DFT results

Calculations on the (100) surface plane of PtHg [#123] with r²SCAN yield an electron work function of 4.4 eV. Calculations on the (112̄0) surface plane of Cs₂PtHg [#164] with r²SCAN yield an electron work function of 1.9 eV. Calculations on the (010) surface plane of VO [#12] with r²SCAN yield an electron work function of 2.9 eV. With r²SCAN, we obtain for the (100) surface plane of B1 LaAs an electron work function of 3.8 eV. Calculations on the (110) surface of Nb8Mn12Be3Al [P2/m] with r²SCAN yield an electron work function of 4.3 eV. Calculations on the (110) surface of YCoSi2 [Cmcm] (no spin) with r²SCAN yield an electron work function of 3.3 eV. With r²SCAN, we obtain for the (011̄1) surface plane of V₃Mn₄C₅ [#164] an electron work function of 4.0 eV. With r²SCAN+rVV10, we obtain for the (001) surface plane of Cu₃BeTe₄ [#121] an electron work function of 5.4 eV. Calculations on the (001) surface plane of MgB₂C₄ [#15] with r²SCAN yield an electron work function of 3.5 eV. Calculations on the (110) surface plane of Cu2Sb-type MnAlGe [#129] with r²SCAN yield an electron work function of 4.1 eV. Calculations on the (201̄) surface plane of MnTc₃O₈ [#12] with r²SCAN yield an electron work function of 5.8 eV. Calculations on the (112̄0) surface plane of hexagonal Mn₃Ge with r²SCAN yield an electron work function of 4.0 eV.